Computed values

a-SiO2 slab with 4.1 surface OH per nm², tetrakis(dimethylamido)hafnium adsorbed on a full inhibitor layer of HCOOH (bound by HCOOH + OH* → CHO2* + H2O; 4.1 per nm²), less one molecule per cell,, 1.45 nm² cell / optB88-vdW//r²SCAN+rVV10 (remark: not checked against measurements; one patch of a glass that a learned potential made; the slab has a lower form) / adsorption energy of the intact molecule, negative when bound: -1.23 eV
clean (100) surface of TiN, bis(dimethylamino)dimethylsilane adsorbed, 1.16 nm² cell / r²SCAN+rVV10 (remark: not checked against measurements) / adsorption energy of the intact molecule, negative when bound: -1.43 eV
hydroxylated monoclinic ZrO2(-111), with 4.5 bridging OH per nm², bis(cyclopentadienyl)dihydridomolybdenum adsorbed, 1.33 nm² cell / HSE06-D3(BJ)//r²SCAN+rVV10 (remark: not checked against measurements; includes a rearrangement of the surface) / adsorption energy of the intact molecule, negative when bound: -1.21 eV
AlN(0001) with a mixed 3:1 NH2:NH3 termination, one group on every top Al atom, tetrakis(dimethylamido)hafnium adsorbed, 1.00 nm² cell / rev-vdW-DF2//r²SCAN+rVV10 (remark: not checked against measurements; the polar slab has an unscreened field) / adsorption energy of the intact molecule, negative when bound: -0.64 eV
a-HfO2 slab with 6.7 surface OH per nm², tricarbonyl(trimethylenemethane)ruthenium adsorbed on a full inhibitor layer of aniline (bound by aniline + OH* → C6H6N* + H2O; 4.2 per nm²), less one molecule per cell,, 1.19 nm² cell / rev-vdW-DF2//r²SCAN+rVV10 (remark: not checked against measurements; one patch of a glass that a learned potential made) / adsorption energy of the intact molecule, negative when bound: -0.31 eV
clean (0001) facet of Ru, tricarbonyl(trimethylenemethane)ruthenium adsorbed on a full inhibitor layer of trimethylamine (bound by NMe3 → C3H8N* + ½ H2; 3.2 per nm²), 1.57 nm² cell / r²SCAN+rVV10 (remark: not checked against measurements; it binds more strongly between the inhibitors) / adsorption energy of the intact molecule, negative when bound: -0.69 eV
clean (110) facet of W, tricarbonyl(cycloheptatriene)molybdenum adsorbed on a full inhibitor layer of bis(dimethylamino)dimethylsilane (bound by SiMe2(NMe2)2 → SiC4H12N* + C2H6N*; 1.3 per nm²), less one molecule per cell,, 1.48 nm² cell / rev-vdW-DF2//r²SCAN+rVV10 (remark: not checked against measurements; the adsorbed molecule has taken so much charge that it has all but reacted) / adsorption energy of the intact molecule, negative when bound: -4.59 eV
amorphous Si3N4 film surface with NH2 and NH site densities of 4.3 and 4.3 nm⁻², respectively, tricarbonyl(trimethylenemethane)ruthenium adsorbed on a full inhibitor layer of butyltrihydroxysilane (bound by Si(nBu)(OH)3 + NH2* → SiC4H11O3* + NH3; 3.4 per nm²), less one molecule per cell,, 1.16 nm² cell / optB88-vdW//r²SCAN+rVV10 (remark: not checked against measurements; one patch of a glass that a learned potential made; the reference layer relaxed to a lower form; the slab has a lower form) / adsorption energy of the intact molecule, negative when bound: -0.95 eV